Calculated properties

crystal, system, functional, remark, result
gas-phase reaction TaCl3(OiPr)2 → TaCl2(OiPr)2 + Cl, -, a collision-limit estimate on ωB97M-V//PBE0-D3(BJ), not checked against measurements, log10 of an upper bound on the high-pressure rate constant in s⁻¹ (200 °C) -26.7; log10 of an upper bound on the high-pressure rate constant in s⁻¹ (300 °C) -19.0; log10 of an upper bound on the high-pressure rate constant in s⁻¹ (400 °C) -13.5
surface-hydroxylated m-ZrO2(-111) (4.5 OH_br/nm²), "O atom (in C3H5O2; bonded to C, and to Zr of the surface) of reacted EtCOOH (split into C3H5O2 (on Zr) and H (on O)), surface concentration Γ = 0.75 nm⁻²", r²SCAN ΔSCF on r²SCAN+rVV10 geometries, "its lab check passed, but had no case like this; other products may be lower", "core-level O 1s binding energy (from the vacuum level of the adsorbate-free surface, calibrated to one measured line) 536.15 eV; core-level O 1s binding-energy shift (relative to the substrate's own line) 1.49 eV; initial-state part of the O 1s shift (relative to the substrate's own line) 0.42 eV; final-state (screening) part of the O 1s shift (relative to the substrate's own line) 1.07 eV"
Cu(111) (clean surface), "Hf atom (bonded to 2 Cl and 10 C) of intact adsorbed HfCp2Cl2, surface concentration Γ = 1.14 nm⁻²", r²SCAN ΔSCF on r²SCAN+rVV10 geometries, "not checked against measurements; a charge-transfer final state, so the main line may lie higher; less sure for a transition metal in a compound", "core-level Hf 4f7/2 binding-energy shift (relative to Hf bonded to 2 Cl and 10 C in gaseous HfCp2Cl2, after adding the adsorbate-free surface's work function) -1.00 eV; final-state (screening) part of the Hf 4f7/2 shift (relative to Hf bonded to 2 Cl and 10 C in gaseous HfCp2Cl2, after adding the adsorbate-free surface's work function) -1.99 eV"
the Si adatom on Si-terminated W5Si3-type W5Si3(100), "ideal cut, lowest-energy termination", DFT-PBEsol, not checked against measurements, "effective formation energy (against the bulk, stoichiometric crystal at 300 °C) 0.55 eV"